First-principles data

[MACE-MPA-0 (machine-learned potential)] Mn₂Fe₅Ni₇ (space group P4/mmm, no. 123): bulk modulus B = 148 GPa
[GGA-PBEsol] ordered Mg₀.₇₅Zn₀.₂₅Au (space group P4/mmm, no. 123): near-Fermi-level density of states (DOS, window half-width ≈ 0.2 eV) = 0.252 states/eV per atom, G_H = 31.31 GPa, Young's modulus (Voigt–Reuss–Hill average) = 85.17 GPa, elastic constant C11 = 116.9 GPa, elastic constant C12 = 88.56 GPa, elastic constant C13 = 96.96 GPa
[HSE] CrNbCN (space group R3m), (11-20) surface, 4.6 Å film (remark: doubtful: it includes the strain energy of another functional's geometry): surface energy per unit area = 3.59 J/m^2
[r2SCAN+rVV10] Sr₃NiAu(010) surface (space group C2/m, no. 12), film 8.2 angstroms in thickness: workfunction = 2.55 eV
[r²SCAN] Ba₄SbBiO(100) surface (space group I4mm, no. 107), film 13.0 angstroms in thickness: mean nearest-neighbor separation = 2.981 Å, vertical distance between the film's topmost and bottommost nuclei = 11.06 Å, minimum nearest-neighbour distance = 2.573 Å
[r²SCAN] SrCuBiSe₃(010) surface (space group P2₁/m, no. 11), film 4.1 angstroms in thickness: VBM depth below vacuum = 4.71 eV
[r²SCAN] RuSn₂ (space group I4/mcm, no. 140), Pd substituting for Ru, 1-in-8 replacement: substitution energy = -0.89 eV
[HSE] cinnabar-type HgO, Co substituting for Hg, 1-in-12 replacement (remark: doubtful): calculated largest spacing between adjacent energy levels near the Fermi level = 1.492 eV; vs expt.: undoped HgO (montroydite, Pnma): band gap 1.9 eV
[HSE] TiNi2Te3 (space group P21/m): near-Fermi-level density of states (DOS, window half-width ≈ 0.4 eV) = 0.526 states/eV per atom
[DFT-LDA] SiO2 (space group C2), Sb substituting for Si (site 4 of 4), 25% Sb: calculated largest spacing between adjacent energy levels near the Fermi level = 3.476 eV, calculated energy gap between occupied and unoccupied states = 0.213 eV; vs expt.: undoped SiO2 (amorphous, fused silica): band gap 8.9 eV
[r²SCAN] Cr₃C(010) surface (space group Pnma, no. 62), film 16.5 angstroms in thickness: mean nearest-neighbor separation = 2.008 Å, vertical distance between the film's topmost and bottommost nuclei = 15.24 Å, minimum nearest-neighbour distance = 1.936 Å
[mTASK] Al₃B₅N₅P₃ (space group Cm, no. 8), sheet, 1-layer-thick film: m_e* = 0.54 m0
[r2SCAN+rVV10] Li₂ZnGeO₄ (space group Pmn2₁, no. 31): hole conductivity effective mass (directional harmonic mean) = 1.373 m0
[BLYP] Mg2RuH6 (space group Fm-3m), (111) surface, 7.6 Å film: electron affinity = 1.84 eV
[MS1] K₂SCl₄Br₂(101) surface (space group I4/m, no. 87), film 17.0 angstroms in thickness (remark: doubtful: it includes the strain energy of another functional's geometry): surface energy per unit area = 0.07 J/m^2
[optB86b-vdW] Na₂SnBr₄ (space group Cmmm, no. 65), neutral missing Br atom (5-fold site), 28-atom simulation cell: calculated largest spacing between adjacent energy levels near the Fermi level = 1.648 eV, calculated energy gap between occupied and unoccupied states = 0.688 eV
[HISS] TaWRu6 (space group P4/mmm), neutral B interstitial, 32-atom cell: near-Fermi-level density of states (DOS, window half-width ≈ 0.4 eV) = 0.661 states/eV per atom
[r²SCAN] RuCo₂Ni (space group P4/mmm, no. 123), Au substituting for Ru, 25% Au-doped: near-Fermi-level density of states (DOS, window half-width ≈ 0.4 eV) = 0.913 states/eV per atom, spin polarization near the Fermi level = -42.00 %, net spin magnetic moment per cell = 22.62 μ_B, highest spin magnetic moment among all atomic sites = 2.064 μ_B
[DFT-LDA] Li2PbO3 (space group C2/c), (010) surface, 4.6 Å film (remark: doubtful: it includes the strain energy of another functional's geometry): surface energy per unit area = 1.95 J/m^2
[r2SCAN+D3(BJ)] Ti₄N₃(100) surface (space group I4/mmm, no. 139), film 8.4 angstroms in thickness: surface energy per unit area = 2.10 J/m^2
[HSE] Bi2Sb2Se3Te3, neutral Bi-on-Te antisite (3-fold site) in a sheet, 20-atom cell, from the pure elements (remark: doubtful: the cells may differ in a second way, such as a distortion that only some of them made, so their differences needn't come from the stated change): formation enthalpy = 1.01 eV
[vdW-DF-cx] TiCu₄ZnAl₂ (space group P4/mmm, no. 123), Au substituting for Zn, 1-in-4 replacement: near-Fermi-level density of states (DOS, window half-width ≈ 0.4 eV) = 0.421 states/eV per atom
[HSE12s] Ba₅Ag₃ (space group Fmmm, no. 69), Cu substituting for Ag (10-fold site), 1-in-12 replacement: near-Fermi-level density of states (DOS, window half-width ≈ 0.4 eV) = 0.862 states/eV per atom
[r²SCAN] Zr₄Bi₂Sb (space group I4̄2d, no. 122): near-Fermi-level density of states (DOS, window half-width ≈ 0.4 eV) = 0.720 states/eV per atom